Calculated properties

## V_O near the interface of m-HfO$_2$ (001) over amorphous SiO$_2$, 1.5 Å inside the m-HfO$_2$ layer, measured from interface 1
hybrid DFT (HSE06) results
remark: one site in one model; shallow levels aren't counted; the defect moves or rebonds away from this site; its rebonding leaves an atom further out short of a bond
equilibrium charge state q for E$_F$ at the monoclinic HfO$_2$ CBM: -2 e